Computed values

PBEsol predicts that C-site Mo in 4H-carborundum (space group P6₃mc) (polytype 4H, h site of the C sublattice, uncharged, relaxed geometry with Mo off-center like a vacancy-adjacent interstitial) (remark: from a small supercell, whose images affect the defect strongly) has a molybdenum–silicon separation for the 4th closest Si in the combined coordination environment of Mo and its unrelaxed site of 2.71 angstrom and a longitudinal spring constant between molybdenum and its 4th nearest silicon atom among the neighbors of its relaxed and initial positions of 0.3 eV/Å².